First-principles data

| Compound | Space group | Method | Cell volume per atom [Å³/atom] |
|---|---|---|---|
| CdI2-type ZrSe₂ | - | DFT-r2SCAN | 27 |
| MnFeF₄ | P-4m2 | r²SCAN+U | 11 |